Computed values

formula; symmetry; system; functional; remark; electron affinity χ [eV]; measured
Bi2Sb2Te3Se3; -; sheet; HSE06@PBE; -; 4.70; -
ZnO2 (zinc peroxide); Pa-3, no. 205; (110) face, d_slab = 8.6 Å; mTASK; -; 2.18; -
Na2Li2PbSb2; R-3m, no. 166; (10-11) face, d_slab = 8.4 Å; HISS+SOC; -; 3.20; -
half-Heusler ThRhSb; -; (110) face, d_slab = 4.7 Å; HSE06; -; 2.79; -
β-RbCrCl3; C2/m, no. 12; (100) face, d_slab = 6.0 Å; AM05; not the ground state; 2.96; -
Mg2GeSiO6; P21/c, no. 14; (010) face, d_slab = 10.1 Å; HISS; -; 2.57; -
corundum-type indium(III) oxide; -; (0001) face, d_slab = 7.3 Å; HSE06; -; 4.21; In2O3 (Ia-3): electron affinity = 4.5 eV
Th2S2SeH2; R-3m, no. 166; two-dimensional crystal, 2-layer slab; rVV10; -; 4.64; -
CoPSe (cobalt phosphoselenide); Pbca, no. 61; (001) face, d_slab = 5.5 Å; HSE06; -; 4.57; -
Si2GeSn; Ama2, no. 40; (100) face, 8.0-Å-thick slab passivated with hydrogen; sX-LDA; -; 3.64; -
AgHS; Aem2; sheet, 1 layer; HISS; -; 3.25; -
alpha-spodumene (LiAlSi2O6); -; (001) face, d_slab = 4.9 Å; HSE06; -; 2.84; -